Simulation summary

BiGaO3 (Cm); rSCAN; CBM effective mass 0.39 m_e
BaVAs2O8(100) (C2/m), 8.2-Å-thick slab; r2SCAN meta-GGA; highest spin moment of any atom 0.235 Bohr magnetons
TiMo2Si2C5 (P3m1); r2SCAN meta-GGA; lattice parameter a 3.162 angstrom; unit-cell parameter c 13.72 angstrom
SrZnGa(11-20) (P6_3/mmc), 6.8-Å-thick slab; PET-OMat-S (machine-learned potential); surface energy σ 0.78 J/m^2
In6AlGaSb8 (Amm2); MS2 (remark: doubtful: it includes the strain energy of another functional's geometry); formation enthalpy -0.10 eV atom⁻¹
AuSn5Sb4 (I4/mmm), Sn_i^{0}, 30-atom supercell, referenced to the pure elements; DFT (PBEsol) (remark: doubtful: a reported test of magnetic order or of stability may not show what is said of it); E_f 0.18 eV
Na2TiF6 (disodium hexafluorotitanate) (P-31m), V_F^{0}, simulation box of 27 atoms; DFT-LDA; calculated widest band gap in the vicinity of the Fermi level 5.061 eV; calculated energy separation between the highest filled and lowest empty states 0.000 eV
CaZnGe(11-20) (P-6m2), 4.2-Å-thick slab; r2SCAN meta-GGA; workfunction 3.30 eV